Formula & Case & Method & Remark & Result \\
\hline
a-InZnO (In:Zn = 1:3) & Zn atom (bonded to 4 O; 3.46 Å from the defect) at an O vacancy holding one H (charge +1; as H on metal; the missing O was bonded to 1 In and 3 Zn; nearest metals Zn at 2.0 Å, Zn at 2.0 Å, In at 2.4 Å, Zn at 2.4 Å and Zn at 3.2 Å) & r²SCAN & such values missed their lab check; a learned potential made the glass & ⁶⁷Zn quadrupolar coupling constant C_Q 41.1 MHz; quadrupolar asymmetry parameter η_Q 0.40 \\
substrate-free HfO2 film 5 cation layers thick, cut parallel to the (001) plane of the tetragonal P42/nmc crystal & 3.6 x 3.6 x 5.2 Å reference cell for hkl, uncovered surfaces & r²SCAN+rVV10 & not checked against measurements; it may have no barrier to the lower form; only metastable & surface energy (mean of both faces) 1.76 J/m²; energy above the bulk monoclinic (P21/c) polymorph 688.0 meV per cation; E − E_min (E_min: lowest energy found for this film) 42 meV per cation; absolute electrostatic potential energy difference between the vacuum regions on either side of the slab 0.01 eV \\
gaseous GeF4(SMe2) & name: (dimethyl sulfide)tetrafluorogermanium & ωB97M-V//ωB97X-D3(BJ) & - & sulfur 3p content of the orbital vacated by vertical electron removal 71 %; fluorine 2p content of the orbital vacated by vertical electron removal 12 %; hydrogen 1s content of the orbital vacated by vertical electron removal 10 %; hole-orbital RMS radius (vertical ionisation) 1.7 Å \\
β-Si3N4 & H substituting for N, at the 2c position, 3 × Si at ⟨d⟩ = 1.73 Å, Δμ = 0 for every species exchanged, relative to its elemental phase & HSE06 & not checked against measurements & formation energy with the Fermi level at midgap 5.31 eV; ground-state defect charge for E_F − E_V = E_g/2 0.00 e; defect formation energy ΔH_D,q (q = +2, E_F = E_V) 1.25 eV; defect formation energy ΔH_D,q (q = 0, E_F = E_V) 5.31 eV; defect formation energy ΔH_D,q (q = -2, E_F = E_V) 14.05 eV \\
bare W(110) slab & reaction MoOCl4 → MoOCl3* + Cl* at a full inhibitor layer of butanal (bound by butanal → C4H7O* + ½ H2; 4.0 per nm²), supercell area of 1.48 nm² & r²SCAN+rVV10 & not checked against measurements; the inhibitors move aside, over an unknown barrier; the top may be a constrained point on the way into the layer & TS energy relative to separated reactants -1.20 eV \\
reaction MoH2(EtCp)2* + H* → MoH2(EtCp)* + EtCpH* on Mo(110) & EtCpH: 1-ethylcyclopentadiene & optB88-vdW//rev-vdW-DF2 & this method puts whole depositions too far uphill & reaction energy with each species adsorbed separately 0.20 eV \\
a free-standing (101) film of 8 cation layers cut from polar orthorhombic (Pca21) Hf0.5Zr0.5O2 & polar axis c, Hf and Zr in alternate planes, with 3 × (O replaced by NH) on each face per 37 Å² cell & r²SCAN+rVV10 & not checked against measurements; it may have no barrier to the lower form; only metastable & out-of-plane distance between metal-ion layers 1 and 2, numbered from the positively poled face 1.671 Å; out-of-plane distance between metal-ion layers 2 and 3, numbered from the positively poled face 1.718 Å; out-of-plane distance between metal-ion layers 3 and 4, numbered from the positively poled face 1.832 Å; out-of-plane distance between metal-ion layers 4 and 5, numbered from the positively poled face 1.846 Å; out-of-plane distance between metal-ion layers 5 and 6, numbered from the positively poled face 1.829 Å; out-of-plane distance between metal-ion layers 6 and 7, numbered from the positively poled face 1.932 Å \\
the Σ3 (111)[1-10] symmetric tilt grain boundary in CsCl-type RhAl & - & r²SCAN & not checked against measurements & specific grain boundary energy 1.667 J/m²; ΔV/A 0.40 Å \\
the reaction NiCp2(g) + Si2H6(g) → NiSi2(s) + 2 CpH(g) + 2 H2(g) & - & ωB97M(2) with measured sublimation enthalpies and rev-vdW-DF2's formation energy of the solid & the same calculation in ωB97M-V missed its lab check & reaction enthalpy at 298 K -1.44 eV \\
amorphous Al2O3 surface bearing 7.2 OH groups per nm² & reaction OH* + aniline → NHPh* + H2O, 1.11 nm² slab cell, gas phase at 10 Pa & transition-state theory on r²SCAN+rVV10 & this method missed its lab check on sticking probabilities; one patch of a glass that a learned potential made; the slab has a lower form & Arrhenius parameter E_a for the rate constant from the adsorbed state at 250 °C 1.44 eV; log10 of the prefactor of the reaction from the adsorbed state in s⁻¹ at 250 °C 12.6; base-10 logarithm of the unimolecular rate constant from the adsorbed state in s⁻¹ at 250 °C -1.3; log10 of the rate constant of the reverse reaction in s⁻¹ at 250 °C 8.5; base-10 logarithm of the reactive sticking coefficient, 250 °C -6.7 \\
low-density amorphous InGaZnO4 (4.75 g/cm³) & O atom (bonded to 2 In and 1 Ga at 1.86 to 2.13 Å), melt-quench model no. 8, without defects & HSE06 on r²SCAN geometries & such values missed their lab check; a learned potential made the glass & ¹⁷O quadrupole coupling C_Q (eQV_zz/h) 5.12 MHz \\
OH-terminated a-SiO2 with 1.4 HCl/nm² adsorbed (rearranged structure) & cell area 1.45 nm² & r²SCAN+rVV10 & a rebuilt layer, which a real surface needn't reach; one patch of a glass that a learned potential made & mean net atomic charge (Bader) before modification, surface Si that gains 1 added Cl neighbours 3.35 e; avg. Bader partial charge, surface Si carrying 1 added Cl, after modification 3.29 e; mean d(Si–O) of intact back bonds, pre-modification, surface Si receiving 1 added Cl 1.634 Å; mean interatomic distance along intact Si–O back bonds in the modified surface, for surface Si binding 1 added Cl 1.623 Å \\